Computed values

Sn on Zn's site with added H near the interface of amorphous Al2O3 on ZnO(11-20), 2.3 Å into the ZnO from interface 1 by HSE06 (remark: one site in one model; shallow levels aren't counted) → most stable defect charge state with the Fermi energy at the valence-band maximum of ZnO 3 e, stable charge q at the ZnO conduction-band edge Fermi level position 1 e